Simulation summary

formula, case, method, remark, result
diamond (Fd-3m) with Bi on 0.781% of the C sites (1.4×10²¹ cm⁻³), "periodic array of neutral dopants, at the undoped r2SCAN lattice, no spin-orbit coupling", HSE06 on r2SCAN geometries, not checked against measurements; its carriers are neither clearly free nor bound, calculated dopant-induced band-gap change ΔEg between host-derived band edges -0.341 eV
heavily doped InSb (F-43m) with 1.56% substitution of Sb by Ge ([Ge] = 2.3×10²⁰ cm⁻³), "non-SOC calculation, ordered array of charge-neutral dopants, undoped r2SCAN+rVV10 cell parameters", LAK on r2SCAN geometries, the same calculation in HSE06 missed its lab check, calculated dopant-induced band-gap change ΔEg between host-derived band edges -0.021 eV
diamond (Fd-3m) with As on 3.12% of the C sites (5.5×10²¹ cm⁻³), "periodic array of neutral dopants, at the undoped r2SCAN lattice, no spin-orbit coupling", HSE06 on r2SCAN geometries, this method missed its lab check, calculated dopant-induced band-gap change ΔEg between host-derived band edges -0.477 eV
rutile GeO2 (P42/mnm) doped with Nb on 4.17% of the Ge sites (1.5×10²¹ cm⁻³), "regularly spaced neutral dopants, constrained to the pristine r2SCAN cell, no SO coupling", HSE06 on r2SCAN geometries, not checked against measurements; other states lie between the host-like edges, calculated dopant-induced band-gap change ΔEg between host-derived band edges 0.224 eV; calculated eigenvalue gap between occupied and empty bands of the doped system on the k-mesh used 1.395 eV
3C-SiC (F-43m) with O on 3.12% of the Si sites (1.5×10²¹ cm⁻³), "periodic array of neutral dopants, at the undoped r2SCAN lattice, site symmetry mm2, no spin-orbit coupling", LAK on r2SCAN geometries, not checked against measurements; other states lie between the host-like edges, calculated dopant-induced band-gap change ΔEg between host-derived band edges 0.177 eV